First-principles data

DFT-PBEsol gives the Sr-Ag-In-Sn compound SrAgIn$_2$Sn (#107) an electron-phonon resistivity at 300 K of 15.5 μΩ-cm.

DFT-r2SCAN gives CaLaNi (I4mm) an electron-phonon resistivity at 300 K of 64.2 μΩ-cm.

DFT-r2SCAN gives the Ti-Ag-In compound TiAgIn (#194) (remark: doubtful: a missing or small moment may come from starting with too little spin, or none) an electron-phonon resistivity at 300 K of 42.2 μΩ-cm.

DFT-r2SCAN predicts that Ta$_3$TiC$_2$Sn$_2$ (#156) has an electron-phonon resistivity at 300 K of 20.2 μΩ-cm.